Computed values

Mn2LaO6 in No. 162 by PBEsol+SOC → magnetic moment 0.56 μB per atom
Al3Rh2Mn in No. 123 by DFT-HSE06 → magnetic moment 0.52 μB per atom
CoCuAl2 in P4/mmm, on the lattice of TiCuAl2 by PBEsol+SOC → magnetic moment 0.10 μB per atom
Rh3NiMn2Sc2 in No. 69 by DFT-PBEsol → magnetic moment 1.11 μB per atom
NiTl2Br5 in No. 107 by DFT-PBEsol → magnetic moment 0.12 μB per atom
MnSr2O3 in No. 71 by MS1 → magnetic moment 0.54 μB per atom
Zr2VS6 in No. 162 by r2SCAN+D3(BJ) → magnetic moment 0.11 μB per atom
MoFr2OI5 in No. 107 by LAK (remark: not the ground state) → magnetic moment 0.11 μB per atom